Ca$_{6}$MoO$_{8}$ (#225) by DFT-r2SCAN => shear modulus μ 72 GPa, Young's modulus E 178 GPa
C$_{3}$Ta$_{2}$Ti$_{2}$ (#12) by DFT-r2SCAN => shear modulus μ 149 GPa, Young's modulus E 368 GPa